1. α-Li3N, +2% equibiaxial strain in (0001), other strain components zero: DFT (r2SCAN) energy relative to the unstrained cell 4.196 meV/atom, mean in-plane stress, positive in tension 2.944 GPa
2. MgZnO2 in Cmmm, #65, ε_biax = +1.6% in the (001) plane: PET-OMAD-S (machine-learned potential) energy relative to the unstrained cell 2.535 meV/atom, mean in-plane stress, positive in tension 2.114 GPa
3. cubic perovskite AlLaO3, [110] axis strained uniaxially by +2%: DFT (r2SCAN) energy relative to the unstrained cell 4.744 meV/atom, uniaxial stress, positive in tension 6.903 GPa
4. CSi5 in P-6m2, #187, ε_biax = +1% in the (0001) plane: SevenNet-0 (machine-learned potential) energy relative to the unstrained cell 1.433 meV/atom, mean in-plane stress, positive in tension 1.400 GPa
5. gamma-Si3N4, ε_biax = -2.4% in the (001) plane: DFT (PBEsol) energy relative to the unstrained cell 18.97 meV/atom, mean in-plane stress, positive in tension -15.69 GPa
6. zinc blende AlP in F-43m, #216, uniaxial strain ∥ [001]: +3%, transverse dimensions constant: MACE-MPA-0+D3(BJ) (machine-learned potential) energy relative to the unstrained cell 7.564 meV/atom, uniaxial stress, positive in tension 4.009 GPa
7. MoW3S2Se6, sheet, -1% biaxial strain in its plane: Stillinger-Weber (force field) energy relative to the unstrained cell 2.876 meV/atom, mean in-plane stress, positive in tension -1.542 N/m
8. Zn8S7Se in P3m1, #156, [0001] axis strained uniaxially by +2%: Stillinger-Weber (force field) energy relative to the unstrained cell 1.804 meV/atom, uniaxial stress, positive in tension 1.414 GPa
9. cubic diamond (C), +3% equibiaxial strain in (001), other strain components zero: CHGNet 0.3.0+D3(BJ) (machine-learned potential) energy relative to the unstrained cell 27.94 meV/atom, mean in-plane stress, positive in tension 25.65 GPa
10. spinel MgGa2O4 in Fd-3m, #227, ε_biax = +1.5% in the (001) plane: GFN1-xTB (tight binding) energy relative to the unstrained cell 1.268 meV/atom, mean in-plane stress, positive in tension 1.238 GPa
11. γ-MgAgSb, ε_biax = -1.2% in the (001) plane: MACE-MPA-0 (machine-learned potential) energy relative to the unstrained cell 0.927 meV/atom, mean in-plane stress, positive in tension -0.519 GPa
12. SnHfS3 in Pnma, #62, [010] axis strained uniaxially by -1%: DFT (PBEsol) energy relative to the unstrained cell 0.785 meV/atom, uniaxial stress, positive in tension -1.024 GPa
13. ZrTiSiGe in Pm, #6, ε_biax = +0.75% in the (001) plane: PET-OMAD-S (machine-learned potential) energy relative to the unstrained cell 1.367 meV/atom, mean in-plane stress, positive in tension 1.743 GPa
14. argutite (GeO2), +1% equibiaxial strain in (001), other strain components zero: PET-OMAD-S (machine-learned potential) energy relative to the unstrained cell 2.608 meV/atom, mean in-plane stress, positive in tension 4.292 GPa
15. Ge2SiN4 in P21/m, -2.4% biaxial strain in the (010) plane: SevenNet-l3i5+D3(BJ) (machine-learned potential) energy relative to the unstrained cell 17.93 meV/atom, mean in-plane stress, positive in tension -10.36 GPa
16. YVS6, nanosheet, biaxial in-plane strain ε = +4.8%: DFT (PBEsol) (remark: doubtful) energy relative to the unstrained cell 18.46 meV/atom, mean in-plane stress, positive in tension 3.014 N/m
17. PdNi3Sn4 in Pm, +3% biaxial strain in the (100) plane, other dimensions held: DFT (PBEsol) (remark: doubtful) energy relative to the unstrained cell 19.78 meV/atom
18. Sn2GeSi in P-4m2, #115, [110] axis strained uniaxially by -1%: DFT (PBE) energy relative to the unstrained cell 0.505 meV/atom, uniaxial stress, positive in tension -0.559 GPa
19. ScCu2InO4 in C2/m, #12, ε_biax = +2% in the (010) plane: DFT (PBEsol) energy relative to the unstrained cell 9.129 meV/atom, mean in-plane stress, positive in tension 5.674 GPa
20. Mg2ZnO3 in I4/mmm, #139, ε_biax = +0.75% in the (001) plane: DFT (LDA) energy relative to the unstrained cell 1.018 meV/atom, mean in-plane stress, positive in tension 2.278 GPa
21. PbSnSeTe in P4/mmm, -1.5% uniaxial strain along [100]: DFT (PBE) energy relative to the unstrained cell 1.217 meV/atom, uniaxial stress, positive in tension -0.774 GPa
22. Sn3Ge5 in Cm, +2.25% shear strain between [010] and [100]: GFN1-xTB (tight binding) energy relative to the unstrained cell -9.214 meV/atom, shear stress 0.845 GPa
23. AgIn in R-3m, #166, ε_biax = +1% in the (0001) plane: PET-MAD-S 1.6 (machine-learned potential) energy relative to the unstrained cell 0.798 meV/atom, mean in-plane stress, positive in tension 0.610 GPa
24. Sc4AlN5 in C2/m, #12, ε_biax = -2% in the (010) plane: DFT (PBE) energy relative to the unstrained cell 13.54 meV/atom, mean in-plane stress, positive in tension -9.944 GPa
25. Al2SeS in R3m, #160, ε_biax = +2.4% in the (0001) plane: r²SCAN+rVV10 energy relative to the unstrained cell 10.67 meV/atom, mean in-plane stress, positive in tension 2.998 GPa
26. GeSc2Se2Te2 in I-4m2, #119, ε_biax = -1.6% in the (001) plane: DFT (LDA) energy relative to the unstrained cell 7.237 meV/atom, mean in-plane stress, positive in tension -3.008 GPa
27. PtNiSi2 in Pmn21, #31, ε_biax = -1% in the (001) plane: PET-MAD-S 1.6 (machine-learned potential) energy relative to the unstrained cell 1.931 meV/atom, mean in-plane stress, positive in tension -2.371 GPa
28. Fe4Co3Ni in P4/mmm, #123, sheared by +3.38% between the [100] and [001] axes: MEAM (force field) energy relative to the unstrained cell 6.009 meV/atom, shear stress 4.897 GPa
29. Ag4FCl3 in P4/mmm, #123, ε_biax = -0.5% in the (110) plane: SevenNet-0 (machine-learned potential) energy relative to the unstrained cell 0.057 meV/atom, mean in-plane stress, positive in tension -0.090 GPa
30. Cd2ZnTe3 in I-4m2, #119, ε_biax = -2% in the (001) plane: DFT (PBE) energy relative to the unstrained cell 4.101 meV/atom, mean in-plane stress, positive in tension -0.951 GPa
31. CdZnO2 in P3m1, #156, ε_biax = -1.5% in the (0001) plane: PET-OMat-S+D3(BJ) (machine-learned potential) energy relative to the unstrained cell 2.926 meV/atom, mean in-plane stress, positive in tension -2.189 GPa
32. Ge2SbAlS5, nanosheet, biaxial in-plane strain ε = +1.6%: DFT (PBE) energy relative to the unstrained cell 4.265 meV/atom, mean in-plane stress, positive in tension 3.048 N/m